{"compound": "bilayer of α-In2Se3-type In2S3 (fourfold side down) on α-In2Se3-type In2S3 (fourfold side up) in AcBbA AbBcA stacking", "system": "ε_biaxial = +2%, registry given bottom first, anions in caps", "method": "r2SCAN+rVV10", "remark": "not checked against measurements; a layer's own planes slip at some shifts, so it may keep its form only by symmetry", "stacking energy relative to AcBbA BcCaB [meV per unit cell]": 100.48, "spacing of the atomic planes bounding the van der Waals gap [Å]": 3.824}
{"compound": "ZnS", "space_group": "F-43m", "system": "in tension along [111], other stresses relaxed", "method": "r²SCAN", "volume change at 1% tensile strain [%]": 0.5, "volume change at 2.5% tensile strain [%]": 1.3, "volume change at 5% tensile strain [%]": 2.7, "volume change at 7.5% tensile strain [%]": 4.3, "volume change at 10% tensile strain [%]": 6.0, "volume change at 12.5% tensile strain [%]": 8.1}
{"compound": "3R-MoS2", "space_group": "#160", "system": "substitutional Br on the S site, at the 3a Wyckoff position with 3 Mo nearest neighbours, average distance 2.40 Å", "method": "G₀W₀@r2SCAN + r2SCAN+rVV10 relaxation energies", "remark": "not converged with the cell's size; not checked against measurements", "donor level (+1/0) above Ev [eV]": 0.89}
{"compound": "reaction (CH3)2NNH2* → N(CH3)2* + NH2* on Ir(111) precovered with 2.5 Me-amd per nm²", "system": "1.61 nm² cell, Me-amd: N,N'-dimethylacetamidinate", "method": "r2SCAN+rVV10//rev-vdW-DF2", "remark": "the same calculation in rev-vdW-DF2 missed its lab check on clean surfaces' barriers; the clean surface's cell may differ in width", "transition-state destabilization relative to the clean surface, both energies referenced to the gas (positive = less stable) [eV]": 0.81}
{"compound": "AlN", "system": "Ti-Ca pair (Ti_{Al}–Ca_{Al}), charge -1, spin 1/2, about Cs symmetry, nucleus: N with 3 Al at 1.86 to 1.87 Å and 1 Ti at 2.05 Å, 2.05 Å from the atom with the most spin", "method": "HSE", "nitrogen-14 hyperfine interaction tensor eigenvalue closest to zero [MHz]": -0.40, "intermediate-magnitude principal value of the ¹⁴N hyperfine tensor [MHz]": -4.10, "principal ¹⁴N hyperfine coupling constant of largest magnitude [MHz]": -4.34, "core-polarization correction to the ¹⁴N Fermi-contact hyperfine coupling [MHz]": -0.36}
{"compound": "aqueous conversion of [Sb(O2)(OH)5]²⁻ (octahedral, singlet, ligand bound by 1 O) to [SbO(HO2)(OH)4]²⁻ (octahedral, singlet, ligand bound by 1 O, protonated at O)", "system": "balanced by liquid water; ligand, in any protonation state: peroxide", "method": "ωB97M-V/SMD//B3LYP-D4 with no outer waters", "remark": "not checked against measurements", "ΔG⦵ at 25 °C [kJ mol⁻¹]": -0.7}
{"compound": "polar orthorhombic (Pca2_1) ZrO2, La on 6.25% of cation sites, Sc on 6.25% of cation sites, compensating O vacancies on 3.12% of O sites", "system": "zero stress, single Zr28La2Sc2O62 SQS, single domain, axis 1 ∥ long axis, axis 3 ∥ P (fluorite reference)", "method": "GGA-PBEsol", "remark": "not checked against measurements; a more distorted form of the stress-free polar phase is lower", "33 component of the piezoelectric strain tensor d [pm/V]": -2.4, "31 component of the piezoelectric strain tensor d [pm/V]": -0.4, "32 component of the piezoelectric strain tensor d [pm/V]": -3.4, "15 component of the piezoelectric strain tensor d [pm/V]": -1.3, "24 component of the piezoelectric strain tensor d [pm/V]": 9.9, "effective d33,f of a film clamped by its substrate, along c [pm/V]": -3.76}
{"compound": "B-O5Ta2", "system": "substitutional Hf on the Ta site, chemical potentials referenced to the elemental phases", "method": "HSE", "remark": "a hybrid suits this metal reservoir poorly; not checked against measurements", "energy of formation for net charge +1 with the electron chemical potential at the VBM [eV]": 0.10}
{"compound": "elementary step HI_ad → H_ad + I_ad on the Mo(110) surface in the presence of 1.7 coadsorbed C6H6 per nm²", "system": "simulation cell of 1.75 nm² in the surface plane", "method": "optB88-vdW//rev-vdW-DF2", "remark": "the same calculation in rev-vdW-DF2 missed its lab check on clean surfaces' barriers; any barrier to entering the layer is left out", "transition-state energy referenced to the vapour-phase reactant [eV]": -0.87}
{"compound": "4H-SiC", "space_group": "P63mc", "system": "O on C's site next to Sc on Si's site, 4H polytype, charge +1, on the C site with 4 Si at 1.88 to 1.90 Å and the Si site with 4 C at 1.88 to 1.89 Å", "method": "r²SCAN", "Si Bader charge averaged over 2 atoms located 3.3 Å from the center of the defect [e]": 2.74, "C Bader charge averaged over 2 atoms located 3.5 Å from the center of the defect [e]": -2.74, "C Bader charge averaged over 2 atoms located 3.7 Å from the center of the defect [e]": -2.74}
{"compound": "amorphous In-Zn-O with In:Zn = 1:5", "system": "O atom (bonded to 1 In and 3 Zn; to 2 In and 2 Zn without the defect; 1.85 Å from the defect) at interstitial H (charge -1; as a hydroxyl; nearest metals Zn at 2.3 Å, Zn at 2.5 Å, Zn at 2.5 Å, Zn at 2.5 Å and In at 2.8 Å)", "method": "LAK on r2SCAN geometries", "remark": "such values missed their lab check; a learned potential made the glass; it may ionize in a larger cell; metals trap two of the electrons, and in HSE06 such forms are almost never as stable as charge +1; includes a lasting rearrangement of the glass", "oxygen-17 quadrupolar coupling C_Q [MHz]": 2.66}
{"compound": "isolated Co adatom at the A-type step (square microfacet) of Zr(0001)", "method": "RPBE", "remark": "the same calculation in r2SCAN+rVV10 missed its lab check on barriers; the program warned about an electronic state; functionals disagree on its spin; the slab's magnetism may be an artefact", "upper-terrace surface diffusion activation energy, hop mechanism [eV]": 0.368, "edge-diffusion activation barrier at the lower step edge (hop mechanism) [eV]": 0.665, "Ea for step descent by hopping (initial state at the upper step edge) [eV]": 0.358, "Ehrlich-Schwoebel (ES) barrier, hopping mechanism, as descent saddle minus terrace saddle [eV]": -0.059, "step-down diffusion barrier via atomic exchange, relative to the upper-edge site [eV]": 0.358}